Simulation summary

crystal; case; method; remark; result
amorphous InGaZnO₄ generated with a cooling rate of 270 K/ps; "O atom (bonded to 2 Ga and 1 Zn; 3.56 Å from the defect) at interstitial H (charge -1; as H on metal; nearest metals Zn at 1.7 Å, In at 1.9 Å, Zn at 2.6 Å, Ga at 2.8 Å and Ga at 3.0 Å)"; r2SCAN; "such values missed their lab check; a learned potential made the glass; usually not the lowest form at this charge"; "NQCC C_Q for ¹⁷O 5.89 MHz; asymmetry parameter of the nuclear quadrupole interaction 0.68"
amorphous In-Zn oxide (In:Zn = 1:3); "O atom (bonded to 2 In and 2 Zn; 2.80 Å from the defect) at interstitial H (charge -1; as a hydroxyl; nearest metals Zn at 2.3 Å, Zn at 2.3 Å, Zn at 2.4 Å, Zn at 2.5 Å and Zn at 2.7 Å)"; LAK on r2SCAN geometries; "such values missed their lab check; a learned potential made the glass; it may ionize in a larger cell; metals trap two of the electrons, and in HSE06 such forms are almost never as stable as charge +1; includes a lasting rearrangement of the glass"; NQCC C_Q for ¹⁷O -1.10 MHz